First-principles data

Calculations on a Ge–Si defect pair (GeZr–SiZr) in baddeleyite (ZrO2) (charge +1, spin 1/2, about C1 symmetry, nucleus: Zr with 7 O at 2.04 to 2.27 Å, 2.25 Å from the atom with the most spin) with r²SCAN on HSE06 geometries (remark: the isotropic part lacks core polarization; in a test radical the isotropic part was over 25% off the all-electron value) yield a b(⁹¹Zr) (axial hf coupling, A∥ = a + 2b) of 0.29 MHz.